Calculated properties

KBa3N (space group P63/mmc) was studied in r²SCAN, where its relative mass increase Δm/m$_0$ for the first Mg uptake step equals 7.8 %.
Within r²SCAN, La8Co (space group Fm-3m) is found to have a relative mass increase Δm/m$_0$ for the first Mg uptake step of 2.1 %.
Within r²SCAN, CaLa5Se8 (space group I-4) is found to have a relative mass increase Δm/m$_0$ for the first Mg uptake step of 3.6 %.